{"formula": "AgCo9", "sg": "Amm2", "xc": "EAM (force field)", "shear modulus (Hill average) [GPa]": 55.83, "Young's modulus (Hill average) [GPa]": 151.3, "Poisson's ratio (Hill average)": 0.355, "longitudinal speed of sound in a polycrystal [km/s]": 5.267, "transverse speed of sound in a polycrystal [km/s]": 2.494, "elastic Debye temperature [K]": 366.9}